Computed values

Calculations on Sc₂MgPt (#123) with r2SCAN meta-GGA yield a volume-normalized absorption cross section of a small nanosphere in water (400–700 nm) of 27 μm²/μm³ and a volume-normalized absorption cross section of a small nanosphere in water (700–1350 nm) of 7.2 μm²/μm³.